- Ba₂Nb₅O₉ (space group P4/mmm, tetragonal), Se_O (site 1 of 4), 1 out of 18: mBEEF DOS within ~0.4 eV of E_F 0.243 states/eV per atom
- ScTi₃As₂ (space group I4mm, tetragonal): r2SCAN unit-cell edge length a 3.741 angstrom, length of lattice vector c 14.49 angstrom
- Ba₂HgAsBi(100) surface (space group Cmc2₁, orthorhombic), slab thickness = 7.2 Å: PBEsol VBM depth below vacuum 3.53 eV
- WPt4 (space group I4/m), (110) surface, 4.4 Å film: optB86b-vdW (remark: doubtful: it includes the strain energy of another functional's geometry) surface energy γ 2.58 J m-2
- ZrTiSe₄ (space group P2/m, monoclinic), Ge_Se (next to 2 Ti and 1 Zr), 1 out of 16: rVV10 substitution energy 2.66 eV
- Hf₂CrIn (space group P4/mmm, tetragonal): PET-OMat-S (machine-learned potential) (remark: without LO-TO splitting) highest Γ-point phonon frequency 197 1/cm
- VMoO₅ (space group Cm, monoclinic): HSE06 (remark: doubtful: it includes the strain energy of another functional's geometry) formation enthalpy -2.06 eV/atom
- Au₄Ag (space group I4/mmm, tetragonal), Agᵢ×, silver-rich, 25 atoms/cell: r2SCAN E_f 3.31 eV